First-principles data

Calculations on Si(100)-(2×1), with one H on each dimer atom, after adsorbing 5.1 HF per nm² (1.18 nm² cell) with r²SCAN+rVV10 (remark: a rebuilt layer, which a real surface needn't reach; this method missed its lab check on level shifts) yield a shift of the vacuum level from the unmodified surface, relative to the potential deep in the slab of 0.47 eV.
With RPBE//r²SCAN+rVV10, we obtain for an initially uncovered monoclinic-phase HfO₂ (1̄11) facet following adsorption of 1.5 HCl per square nanometre (lateral cell area of 1.31 nm²) a shift of the vacuum level from the unmodified surface, relative to the potential deep in the slab of 0.11 eV.